Simulation summary

## free-standing 1T-PtSe₂ monolayer with Hf at the Pt site
r2SCAN+rVV10 results
remark: a lower bound, as the guest's own compounds aren't counted; not checked against measurements
zero-charge defect formation energy, platinum-rich growth conditions, bulk hcp Hf as reference phase: -2.81 eV
zero-charge defect formation energy, selenium-rich growth conditions, bulk hcp Hf as reference phase: -3.87 eV

## complex of Hf_Mo and a nearby H adatom in unsupported monolayer 2H-MoSe₂
rev-vdW-DF2 results
remark: the same atoms are lower as another defect; not checked against measurements
formation energy when neutral (from hcp Hf, H2 gas and bcc Mo): 0.07 eV

## B-site antimony with a neighboring hydrogen adatom in a substrate-free single layer of h-BN
r2SCAN+rVV10 results
remark: depends on the cell's size; not checked against measurements
formation energy when neutral (from solid Sb, H2 gas and α-B): 5.06 eV

## free-standing GaSe monolayer with Pb at the Ga site
r2SCAN+rVV10 results
remark: a lower bound, as the guest's own compounds aren't counted; not checked against measurements
E_form of the neutral defect, Ga-rich, Pb reference: fcc bulk: 1.91 eV
E_form of the neutral defect, Se-rich, Pb reference: fcc bulk: 0.65 eV

## Ru on Te's site in free-standing monolayer 2H-MoTe2
rev-vdW-DF2 results
remark: not checked against measurements
formation energy of the neutral defect with hcp Ru and solid Te as references: 3.49 eV

## F on S's site in free-standing monolayer MoS2 (2H) under 4% biaxial tension
r2SCAN+rVV10 results
remark: a lower bound, as the guest's own compounds aren't counted; not checked against measurements
energy of formation when neutral, molybdenum-rich, taking fluorine from F₂ gas: -1.90 eV
energy of formation when neutral, sulfur-rich, taking fluorine from F₂ gas: -0.59 eV

## F on Se's site in free-standing monolayer WSe2 (2H) under 2% biaxial compression
r2SCAN+rVV10 results
remark: not checked against measurements
E_form (neutral, F₂(g) and Se(s) reservoirs): -0.73 eV

## Pd adatom on freestanding monolayer 1T-PtS₂
rev-vdW-DF2 results
remark: not checked against measurements
formation energy of the neutral defect relative to bulk fcc Pd: 1.57 eV

## Al_Sn in free-standing puckered monolayer SnS
rev-vdW-DF2 results
remark: a lower bound, as the guest's own compounds aren't counted; not checked against measurements
E_form of the neutral defect, Sn-rich, Al reference: fcc bulk: -0.21 eV
E_form of the neutral defect, S-rich, Al reference: fcc bulk: -1.05 eV

## F_S–V_S complex with both defects in the same S plane of free-standing monolayer 2H-WS₂
rev-vdW-DF2 results
remark: not checked against measurements
formation energy in the neutral charge state with gas-phase F₂ and α-S as references: 2.68 eV

## S_Se in free-standing puckered monolayer GeSe
DFT-HSE06 results
remark: a lower bound, as the guest's own compounds aren't counted; not checked against measurements
formation enthalpy of the neutral defect, ΔHf(q = 0), Ge-rich, S chemical potential set by α-S: -0.42 eV
formation enthalpy of the neutral defect, ΔHf(q = 0), Se-rich, S chemical potential set by α-S: -0.06 eV

## F adatom on the S side of free-standing monolayer Janus 2H-WSSe
rev-vdW-DF2 results
remark: not checked against measurements
ΔHf(q = 0) vs F₂ gas: -0.56 eV